{"formula": "amorphous Si45N21C18H16 at 2.093 g/cm³", "xc": "r2SCAN+rVV10", "remark": "a learned potential made the glass", "electronic contribution to the dielectric constant": 5.27, "static dielectric constant (electronic + ionic)": 7.84}
{"formula": "ZrHfTaOx glass (Zr:Hf:Ta = 46:31:23)", "xc": "r2SCAN+rVV10", "remark": "a learned potential made the glass", "electronic contribution to the dielectric constant": 4.57, "static dielectric constant (electronic + ionic)": 21.6}
{"formula": "NbTiWSiOx glass (Nb:Ti:W:Si = 44:38:11:7)", "xc": "r2SCAN+rVV10", "remark": "a learned potential made the glass", "electronic contribution to the dielectric constant": 4.53, "static dielectric constant (electronic + ionic)": 21.3}
{"formula": "TaZrTiOx glass (Ta:Zr:Ti = 43:38:19)", "xc": "r2SCAN+rVV10", "remark": "a learned potential made the glass", "electronic contribution to the dielectric constant": 4.76, "static dielectric constant (electronic + ionic)": 23.9}
{"formula": "Ge–Te–Se glass (33 at.% Ge, 14 at.% Te and 53 at.% Se)", "xc": "r2SCAN+rVV10", "remark": "a learned potential made the glass", "electronic contribution to the dielectric constant": 7.69, "static dielectric constant (electronic + ionic)": 12.1}
{"formula": "B–N glass (54 at.% B and 46 at.% N, 2.716 g/cc)", "xc": "r2SCAN+rVV10", "remark": "a learned potential made the glass", "electronic contribution to the dielectric constant": 5.58, "static dielectric constant (electronic + ionic)": 9.66}
{"formula": "amorphous Sb33Ge7S50Se10", "xc": "r2SCAN+rVV10", "remark": "a learned potential made the glass", "electronic contribution to the dielectric constant": 7.84, "static dielectric constant (electronic + ionic)": 18.6}
{"formula": "amorphous Si60La24B16 oxide", "xc": "r2SCAN+rVV10", "remark": "a learned potential made the glass", "electronic contribution to the dielectric constant": 2.69, "static dielectric constant (electronic + ionic)": 8.25}
{"formula": "germanium titanium oxide glass (Ge0.89Ti0.11O2)", "xc": "r2SCAN+rVV10", "remark": "a learned potential made the glass", "electronic contribution to the dielectric constant": 2.78, "static dielectric constant (electronic + ionic)": 6.16}
{"formula": "Sn-Zn-O glass (cation ratio Sn:Zn = 54:46)", "xc": "r2SCAN+rVV10", "remark": "a learned potential made the glass", "electronic contribution to the dielectric constant": 4.33, "static dielectric constant (electronic + ionic)": 15.4}
{"formula": "SiNaOx glass (Si:Na = 70:30)", "xc": "r2SCAN+rVV10", "remark": "a learned potential made the glass", "electronic contribution to the dielectric constant": 2.20, "static dielectric constant (electronic + ionic)": 5.58}
{"formula": "amorphous Si57Al43 oxynitride with 10% N", "xc": "r2SCAN+rVV10", "remark": "a learned potential made the glass", "electronic contribution to the dielectric constant": 2.61, "static dielectric constant (electronic + ionic)": 6.09}
{"formula": "Ge–Se–S glass (38 at.% Ge, 54 at.% Se and 8 at.% S)", "xc": "r2SCAN+rVV10", "remark": "a learned potential made the glass", "electronic contribution to the dielectric constant": 7.24, "static dielectric constant (electronic + ionic)": 11.7}
{"formula": "ZnInWOx glass (Zn:In:W = 69:24:7)", "xc": "r2SCAN+rVV10", "remark": "a learned potential made the glass", "electronic contribution to the dielectric constant": 4.39, "static dielectric constant (electronic + ionic)": 15.9}
{"formula": "Si-Ca-O-N glass (cation ratio Si:Ca = 89:11, N/(N+O) = 0.27)", "xc": "r2SCAN+rVV10", "remark": "a learned potential made the glass", "electronic contribution to the dielectric constant": 2.70, "static dielectric constant (electronic + ionic)": 6.14}
{"formula": "amorphous Si79K21 oxide", "xc": "r2SCAN+rVV10", "remark": "a learned potential made the glass", "electronic contribution to the dielectric constant": 2.20, "static dielectric constant (electronic + ionic)": 5.22}